Calculated properties

hafnium zirconium nitride (HfZr₃N) [#31]
functional: r²SCAN
nearest neighbours (Hf–N): 2.22 Å
nearest neighbours (Zr–N): 2.26 Å

Ca2AgIn [Pmma]
functional: r²SCAN
nearest neighbours (Ca–Ag): 3.18 Å
nearest neighbours (Ca–In): 3.27 Å

Ag2Mg2AsO6 [C2/m]
functional: r²SCAN
nearest neighbours (As–O): 1.80 Å
nearest neighbours (Mg–O): 2.08 Å
nearest neighbours (Ag–O): 2.09 Å

Pd₈TeSe₂ [#12]
functional: r²SCAN
nearest neighbours (Pd–Se): 2.46 Å
nearest neighbours (Pd–Te): 2.63 Å

Hf₂Rh₃In₂ intermetallic [#166]
functional: r²SCAN
nearest neighbours (Hf–Rh): 2.66 Å
nearest neighbours (Rh–In): 2.77 Å

C₆H₈K₂O₈ [#14]
functional: r2SCAN+rVV10
nearest neighbours (H–O): 0.99 Å
nearest neighbours (H–C): 1.09 Å
nearest neighbours (C–O): 1.26 Å
nearest neighbours (K–O): 2.63 Å

ordered Ba₀.₅Sr₀.₂₅Ca₀.₂₅ [#10]
functional: r²SCAN
nearest neighbours (Ba–Ba): 4.13 Å
nearest neighbours (Ba–Ca): 4.22 Å
nearest neighbours (Ba–Sr): 4.24 Å

manganese chromium hafnium sulfide (MnCr₂HfS₆) [#146]
functional: r²SCAN
nearest neighbours (Cr–S): 2.41 Å
nearest neighbours (Mn–S): 2.48 Å
nearest neighbours (Hf–S): 2.50 Å

Sc₃Ru₂ intermetallic [#139]
functional: r²SCAN
nearest neighbours (Sc–Ru): 2.69 Å

niobium gold aluminum carbide (Nb₄AuAlC₂) [#187]
functional: r²SCAN
nearest neighbours (Nb–C): 2.17 Å
nearest neighbours (Nb–Al): 2.88 Å
nearest neighbours (Nb–Au): 2.89 Å

zinc beryllium sulfide (ZnBeS₂) [#26]
functional: r²SCAN
nearest neighbours (Be–S): 2.11 Å
nearest neighbours (Zn–S): 2.31 Å

Ba₂MnSi₂O₇ [#15]
functional: r2SCAN+U
nearest neighbours (Si–O): 1.61 Å
nearest neighbours (Mn–O): 2.03 Å
nearest neighbours (Ba–O): 2.72 Å

MgRh₂ intermetallic [#194]
functional: r²SCAN
nearest neighbours (Rh–Rh): 2.48 Å
nearest neighbours (Mg–Rh): 2.96 Å

barium silver selenide (BaAg₂Se₂) [#164]
functional: r2SCAN+rVV10
nearest neighbours (Ag–Se): 2.74 Å
nearest neighbours (Ba–Se): 3.23 Å

MgAl(HPO4)(PO4)·2H2O [P21]
functional: r²SCAN
nearest neighbours (H–O): 0.97 Å
nearest neighbours (P–O): 1.49 Å
nearest neighbours (Al–O): 1.73 Å
nearest neighbours (Mg–O): 1.99 Å

vanadium telluride (VTe₃) [#11]
functional: r2SCAN+rVV10
nearest neighbours (Te–Te): 2.73 Å
nearest neighbours (V–Te): 2.78 Å

praseodymium iron germanide (Pr₆Fe₁₃Ge) [#140]
functional: r²SCAN
nearest neighbours (Fe–Fe): 2.43 Å
nearest neighbours (Pr–Fe): 3.06 Å
nearest neighbours (Pr–Ge): 3.26 Å

V₃Fe₂Al₂ intermetallic [#166]
functional: r²SCAN
nearest neighbours (V–Fe): 2.37 Å
nearest neighbours (Fe–Al): 2.48 Å

Hg₂CdTeSe₂ [#36]
functional: r2SCAN+rVV10
nearest neighbours (Cd–Se): 2.64 Å
nearest neighbours (Hg–Se): 2.67 Å
nearest neighbours (Hg–Te): 2.81 Å

Ti7Sn4 [R-3m]
functional: r²SCAN
nearest neighbours (Ti–Sn): 2.73 Å
nearest neighbours (Ti–Ti): 2.80 Å

Rh₂PdZn₃ intermetallic [#123]
functional: r²SCAN
nearest neighbours (Rh–Zn): 2.57 Å
nearest neighbours (Pd–Zn): 2.63 Å

Y₆MgRh₂ intermetallic [#71]
functional: r²SCAN
nearest neighbours (Rh–Rh): 2.69 Å
nearest neighbours (Y–Rh): 2.72 Å
nearest neighbours (Y–Mg): 3.13 Å

YMo2Fe5Co5 [P-1]
functional: r²SCAN
nearest neighbours (Fe–Co): 2.36 Å
nearest neighbours (Fe–Fe): 2.36 Å
nearest neighbours (Mo–Mo): 2.37 Å
nearest neighbours (Y–Co): 3.01 Å

manganese platinum fluoride (MnPtF₆) [#148]
functional: r2SCAN+U
nearest neighbours (Pt–F): 1.95 Å
nearest neighbours (Mn–F): 2.09 Å

strontium bismuth sulfide (Sr₄Bi₂S) [#139]
functional: r2SCAN+rVV10
nearest neighbours (Sr–S): 2.74 Å
nearest neighbours (Sr–Bi): 3.33 Å

In₂SnBr₂Cl₂ [#12]
functional: r2SCAN+rVV10
nearest neighbours (Sn–Cl): 2.83 Å
nearest neighbours (Sn–Br): 2.95 Å
nearest neighbours (In–Br): 3.08 Å

Ca₅Cd₃ intermetallic [#123]
functional: r²SCAN
nearest neighbours (Ca–Cd): 3.27 Å

LaCu2SbAs [P4/nmm]
functional: r²SCAN
nearest neighbours (Cu–As): 2.48 Å
nearest neighbours (Cu–Sb): 2.56 Å
nearest neighbours (La–As): 3.24 Å

Ca₂GdSbO₆ [#7]
functional: r²SCAN
nearest neighbours (Sb–O): 1.98 Å
nearest neighbours (Ca–O): 2.25 Å
nearest neighbours (Gd–O): 2.28 Å

magnesium rhodium boride (MgRh₃B) [#38]
functional: r²SCAN
nearest neighbours (Rh–B): 1.97 Å
nearest neighbours (Mg–B): 2.41 Å

HfOsIrGa intermetallic [#216]
functional: r²SCAN
nearest neighbours (Hf–Ir): 2.72 Å
nearest neighbours (Hf–Os): 2.72 Å
nearest neighbours (Os–Ga): 2.72 Å

Sr2Ag4Ga3Sn [P-4m2]
functional: r²SCAN
nearest neighbours (Ag–Ga): 2.58 Å
nearest neighbours (Ag–Sn): 2.78 Å
nearest neighbours (Sr–Ag): 3.44 Å